Simulation summary

Compound	Theory	Remark	ΔE<sub>rxn</sub> (species adsorbed separately) [eV]
the reaction CH2C(O)CHC(CH)O* + O* → CH2C(O)CHC(C)O* + OH* on Ru(0001)	r2SCAN+rVV10//rev-vdW-DF2	not checked against measurements	0.51
the reaction CH2CCH* → CHCCH* + H* on Mo(110)	r2SCAN+rVV10//rev-vdW-DF2	not checked against measurements	-0.42